Computed values

When H_i in zircon-type ZrSiO4 (charge -1, C2h symmetry, local vibrational mode: the highest of 2) is calculated with r2SCAN (remark: rough, as the stretch pulls hard on its neighbours), the ω_harm is 2148 1/cm and the ω_harm (defect H → D) is 1543 1/cm. We ran binary-encounter-Bethe (BEB) theory on Hartree-Fock orbitals with an ωB97M-V threshold on gaseous Sb(CF3) (name: (trifluoromethyl)antimony) (remark: this method missed its lab check) and found that its σ_max (total electron-impact ionization) is 8.28 Å². We ran HSE06 on In on Zn's site next to interstitial H in wurtzite ZnO (P63mc) (net spin 1 μB at charge +1 and 0 μB at charge 0, in a metastable form at charge 0) (remark: one charge is never the lowest (negative U); the pair isn't bound at some charges; such values missed their lab check) and found that its Franck–Condon energy E_FC in final charge state +1, from the ground-state geometry of initial charge state 0 is 0.70 eV, its electron–phonon coupling strength (Huang–Rhys factor) in charge state +1, from the geometry of charge state 0 is 25, its effective vibrational quantum ħΩ at charge +1 along the generalized coordinate Q between charge states +1 and 0 is 22 meV, its Franck–Condon energy E_FC in final charge state 0, from the ground-state geometry of initial charge state +1 is 0.49 eV, its electron–phonon coupling strength (Huang–Rhys factor) in charge state 0, from the geometry of charge state +1 is 15 and its effective vibrational quantum ħΩ at charge 0 along the generalized coordinate Q between charge states +1 and 0 is 23 meV. We ran harmonic transition-state theory on RPBE//rev-vdW-DF2 on Rh(acac)(CO)2(a) → Rh(acac)(CO)(a) + CO(a) over Rh(211) carrying a preadsorbed H layer of 11.2 per nm² (1.78 nm² cell, acac: acetylacetonate) (remark: may be too fast, as any rise to the separated fragments isn't counted) and found that its log10 k_f(200 °C) in s⁻¹ is 11.8, its log10 k_f(300 °C) in s⁻¹ is 12.0, its log10 k_f(400 °C) in s⁻¹ is 12.1 and its log10(s_r) at 300 °C, with s_r the reactive sticking coefficient without blocking by the layer is -3.6. We ran LDA on Mg/Mo co-doped orthorhombic Pbcn HfO2 with 6.25% Mg and 6.25% Mo on the cation sites (stress-free, one quasi-random Hf28Mg2Mo2O64 cell) (remark: not checked against measurements) and found that its ΔE relative to the polar Pca2_1 phase is 95.4 meV per formula unit. We ran HSE06 on B on Si's site next to O on N's site in Si2N2O (Cmc21) (charge -1, spin 1/2, about C1 symmetry, nucleus: N with 1 B at 1.54 Å and 2 Si at 1.70 to 1.71 Å, 1.54 Å from the atom with the most spin) (remark: this charge is never the stable one) and found that its a_iso(¹⁴N) is 13.2 MHz, its axial part b of the ¹⁴N hyperfine interaction (A∥ = a_iso + 2b) is 2.52 MHz, its ¹⁴N NQCC is -2.09 MHz, its quadrupolar asymmetry parameter η_Q is 0.31, its spin density integrated over the atom's Voronoi cell is 0.060 electrons and its s contribution to the site's PAW-sphere spin magnetisation is 0.004 electrons. When the gas-phase dissociation triaz → CH3CHNNNCH(CH3)2 + CH3 (parent molecule: the neutral radical of the 1,3-diisopropyltriazenido ligand) is calculated with CCSD(T)//ωB97X-D3(BJ) (remark: not checked against measurements), the ΔE_diss(0 K) is 1.09 eV. When an O atom (bonded to 2 Ga and 1 Zn; to 2 Ga and 2 Zn without the defect; 3.69 Å from the defect) at an O vacancy (charge +2; the missing O was bonded to 2 Ga and 1 Zn; nearest metals Zn at 2.1 Å, Ga at 2.1 Å, Ga at 2.5 Å, Ga at 3.1 Å and Ga at 3.7 Å) in a-GaZnO (Ga:Zn = 1:1) is calculated with LAK on r2SCAN geometries (remark: such values missed their lab check; a learned potential made the glass; includes a lasting rearrangement of the glass; the sign means little, as η is near 1), the C_Q (e²qQ/h) of ¹⁷O is 4.80 MHz. We ran HSE06 on the (B_Si–Li_i) defect complex in α-quartz SiO2 (charge +1, spin 1/2, about C1 symmetry, nucleus: Si with 4 O at 1.60 to 1.63 Å, 3.45 Å from the atom with the most spin) (remark: the isotropic part lacks core polarization) and found that its smallest-magnitude principal value of the ²⁹Si hyperfine tensor is 1.30 MHz, its ²⁹Si hyperfine parameter A_2 (principal values ordered by magnitude) is 2.58 MHz and its silicon-29 hyperfine interaction along the principal axis of strongest coupling is 2.73 MHz. When the reaction Ir(EtCp)(chd)(g) + 7 NH3(g) → Ir(s) + C6H6(g) + 7 HCN(g) + 25/2 H2(g) (chd: 1,3-cyclohexadiene) is calculated with rev-vdW-DF2 (remark: this method missed its lab check, putting depositions too far uphill), the reaction energy from total electronic energies is 14.64 eV, the free energy change of the reaction at 200 °C, 1 bar of each gas is 3.69 eV, the free energy change of the reaction at 300 °C, 1 bar of each gas is 2.01 eV and the free energy change of the reaction at 400 °C, 1 bar of each gas is 0.30 eV. We ran HSE06 on r2SCAN+rVV10 geometries on 2H-MoS2 (P63/mmc) substitutionally doped with arsenic to 5.8×10²⁰ cm⁻³ (1.56% of the sulfur sites) (bulk layered crystal, periodic array of neutral dopants, at the undoped r2SCAN+rVV10 lattice, no spin-orbit coupling) (remark: this method missed its lab check) and found that its optical (conductivity) effective mass of holes in the c direction (undoped host, RBA, same carrier density) is 1.02 mₑ and its m_opt,⊥c of the pristine host under rigid-band hole doping to the same carrier concentration is 0.711 mₑ. When an ordered monolayer of the phosphonic acid C8H19O3P (R-PO(OH)2 → RPO3H* + H*, R = octyl, H* on a surface anion) on unfunctionalized RuO2(110) (5.1 molecules per nm², 2 per cell) is calculated with BEEF-vdW on rev-vdW-DF2 geometries (remark: this kind of calculation missed its lab check; r2SCAN+rVV10's magnetism here may be an artefact; such changes were mostly too negative; not every molecule is bonded to the surface; protons moved, so the layer isn't quite the equation's product; without spin, though the layer may be magnetic), the work-function modification Δϕ due to the coating is -0.60 eV. We ran HSE06 (relaxed in HSE06) on Cl on O's site in amorphous InGaZnO4 (cooled at 270 K/ps) (at an O site originally bonded to Ga at 1.82 Å, In at 2.14 Å, In at 2.32 Å) (remark: a learned potential made the glass; not checked against measurements; one site in one model; includes a lasting rearrangement of the glass) and found that its energy of the oxygen vacancy filling reaction with half a molecule of Cl2 (defect charge 0 unfilled and +1 filled, Fermi level at the conduction band minimum, negative if favoured) is -1.66 eV and its energy of the oxygen vacancy filling reaction with half a molecule of Cl2 (defect charge +2 unfilled and +1 filled, Fermi level at the conduction band minimum, negative if favoured) is -1.61 eV. We ran PBEsol on CoFe (#221) (in tension along [111], other stresses relaxed) (remark: past the first instability in PBEsol) and found that its net magnetic moment M per 2-atom cell at tensile strain ε = 35% is 4.7 Bohr magnetons. When the reaction MoO2(acac)2* → MoO2(acac)* + acac* on Mo(110) precovered with 24.0 B per nm² (1.75 nm² cell, acac: acetylacetonate) is calculated with harmonic transition-state theory on rev-vdW-DF2 (remark: this method missed its lab check on clean surfaces' barriers; a ligand has nearly left the adsorbed molecule; the search may have missed a lower arrangement of the layer; the saddle is mainly another motion than the bond's breaking; may be too fast, as any rise to the separated fragments isn't counted), the log10 k_f(200 °C) in s⁻¹ is 0.5, the log10 k_f(300 °C) in s⁻¹ is 2.8 and the log10 k_f(400 °C) in s⁻¹ is 4.4. We ran ωB97X-D3(BJ) on the transition state of the gas-phase silylation Cu(dmap)2 + Si2H6 → Cu(SiH3)(dmap) + SiH3OCH(CH2N(CH3)2)(CH3) (doublet path; dmap: 1-dimethylamino-2-propoxide) and found that its imaginary frequency magnitude is 94 1/cm, its bond length d_Cu–Si of the additional bond between the two reacting species is 2.62 Å, its order of the additional copper-silicon bond between the two reacting species from Mayer analysis is 0.26, its Σq_Hirshfeld (atoms of reactant 1) is 0.30 e and its spin density summed over the first reactant's atoms is 0.89.